Simulation summary

crystal & system & method & remark & result \\
\hline
bare NiAl(110) & ordered monolayer of the sulfonic acid C12H26O3S (R-SO3H → RSO3* + ½ H2, R = dodecyl), 4.33 molecules per nm², 1 per cell & BEEF-vdW on rev-vdW-DF2 geometries & not checked against measurements & average reaction energy per adsorbate (uncoated surface and gas as reference, negative = favourable) -2.41 eV; work function of the bare surface 4.93 eV \\
bare Ir(111) & ordered monolayer of the phosphonic acid C11H25O3P (R-PO(OH)2 → RPO3H* + ½ H2, R = undecyl), 4.49 molecules per nm², 2 per cell & BEEF-vdW on rev-vdW-DF2 geometries & not checked against measurements; a thicker slab probably binds a little more strongly & average reaction energy per adsorbate (uncoated surface and gas as reference, negative = favourable) -1.49 eV \\